| compound | symmetry | case | theory | remark | result |
|---|---|---|---|---|---|
| AlGa₃In₄Se₈ | P-42m | Hg substituting for In (Hg_In), 1 in 8 | r2SCAN+rVV10 | - | DOS within ~0.4 eV of EF 0.182 states/eV per atom |
| Sn₄CoFe | I422 | - | HSE06 hybrid DFT | doubtful: it includes the strain energy of another functional's geometry | formation energy from the elements 0.11 eV atom⁻¹ |
| La3NOS2 | C2/m | - | N12 | doubtful | hole conductivity effective mass (directional harmonic mean) 4.234 m_0 |
| AlNiMoTa | F-43m | Re substituting for Mo (Re_Mo), 25% Re | HLE17 | doubtful: the average over energy may be far from the value at the Fermi level itself, and can even change the other way | DOS within ~0.4 eV of EF 0.603 states/eV per atom |
| Ga₃NAsSb | Imm2 | - | SevenNet-0 (machine-learned potential) | - | incompressibility 52 GPa |
| Y3NiZn2Al3 | P-62m | - | BLYP | - | DOS within ~0.2 eV of EF 0.697 states/eV per atom |
| Rh₃BSn | I4/mcm | - | DFT (PBEsol) | - | cell volume per atom 13.7 Å3/atom |
| Mg15Mn | P-6m2 | Cd substituting for Mg (site 2 of 5), 1 in 30 | PBEsol+DMFT | - | long-time d-shell moment in the paramagnet (maximum over sites) 3.325 μ_B; largest instantaneous d-electron local moment 3.439 μ_B |
| Bi₃TlCs₄ | Pmm2 | neutral Tl vacancy (V_Tl), 32-atom cell | DFT (PBEsol) | - | DOS within ~0.4 eV of EF 0.501 states/eV per atom |
| Zn₃Ir₂Ti₃ | P-62m | - | r2SCAN meta-GGA | - | DOS within ~0.4 eV of EF 0.586 states/eV per atom |
| Sn₄Cu₂Ni | C2/m | - | HSE12 | - | theoretical band-gap energy 0.00 eV |
| Nb₅HfC₄ | C2/m | - | r2SCAN+SOC | - | DOS within ~0.2 eV of EF 0.371 states/eV per atom |
| ZnAg₄Mg₅ | P4/mmm | neutral Mg vacancy (V_Mg) (site 3 of 3), 40-atom cell | DFT (PBEsol) | - | DOS within ~0.4 eV of EF 0.287 states/eV per atom |
| PbCa₂I₆ | P-31m | ultrathin sheet, 1 layer | HISS+SOC | - | theoretical band-gap energy 3.73 eV |
| YLa₇O₁₂ | Pm | - | DFT (PBEsol) | - | electron effective mass 0.82 m_0 |
| AlPtW₃Nb₃ | R3 | - | HSE06 hybrid DFT | doubtful: it includes the strain energy of another functional's geometry | mixing energy relative to W₆PtAl and Nb₆PtAl in the Pm-3 structure 42.90 meV atom⁻¹ |
| Zr5Sn3P | P63/mcm | Sb substituting for Sn, 1 in 12 | DFT (PBEsol) | - | DOS within ~0.4 eV of EF 0.485 states/eV per atom |
| RuIr | Pmma | (001) surface, 14.1 Å film | HSE06 hybrid DFT | doubtful: it includes the strain energy of another functional's geometry | surface formation energy 3.07 J m⁻² |
| GaAu₅CaGe | Imm2 | - | r2SCAN+SOC | doubtful: it includes the strain energy of another functional's geometry | formation energy from the elements -0.34 eV atom⁻¹ |
| Sc₅CN₄ | I4/m | - | DFT (PBEsol) | - | formation energy from the elements -1.67 eV atom⁻¹ |
| Nb3Au | Pm-3n | - | HSE12 | - | DOS within ~0.4 eV of EF 0.978 states/eV per atom |
| MnSc₂C₂(001) | C2/m | 10.8 Å film | r2SCAN meta-GGA | - | nearest-neighbor distance averaged over all atoms 1.960 Å; slab thickness between the outermost nuclei 9.460 Å; min. internuclear distance 1.737 Å |
| Zn₃Cd₂S₃Se₂(11-20) | R3m | 6.0 Å film | HSE06 hybrid DFT | - | theoretical minimum direct energy gap 2.842 eV |
| Co₂Sb₃ | R-3c | - | HISS | - | theoretical band-gap energy 0.00 eV |